DFT results

When chalcopyrite AgGaS2 (I-42d) (+1.6% biaxial strain in the (110) plane, other dimensions held) is calculated with RS-DDH, the theoretical band gap is 2.08 eV. As measured, unstrained AgGaS2 (I-42d) has a band gap of 2.75 eV (298 K).

When ordered ZrSe0.5S0.5 (Aem2) is calculated with DFT-r2SCAN, the theoretical band gap is 0.00 eV.

When Rh4Ru (R-3m) is calculated with HSEsol, the theoretical band gap is 0.00 eV.

We ran DD-RSH-CAM on cubic CaSiO3 perovskite (Pm-3m) and found that its theoretical band gap is 7.76 eV.

We ran DFT-HSE06 on Ga2Sb2NP3 (P3m1) and found that its theoretical band gap is 0.00 eV.

When Rb3TaCO8 (Cm) is calculated with DFT-PBEsol, the theoretical band gap is 3.48 eV.

We ran HSE06+D3(BJ) on C11H20P2O3 (P1) and found that its theoretical band gap is 4.48 eV.

We ran PBEsol+SOC on Mn2C (I4/mcm) and found that its theoretical band gap is 0.00 eV.

We ran evGW@r2SCAN on Li3ClI2 (Imm2) and found that its theoretical band gap is 7.20 eV.

When Zr2TiCo2Si3 (Cmc21) is calculated with BEEF-vdW, the theoretical band gap is 0.00 eV.

We ran rev-vdW-DF2 on CS2 (Cmce) and found that its theoretical band gap is 2.81 eV.

When wurtzite MgSe (P63mc) (-1.5% uniaxial strain along [11-20]) is calculated with DFT-HSE06, the theoretical band gap is 3.68 eV. Experiment gives unstrained MgSe (zinc blende, F-43m) a band gap of 4.05 eV (300 K).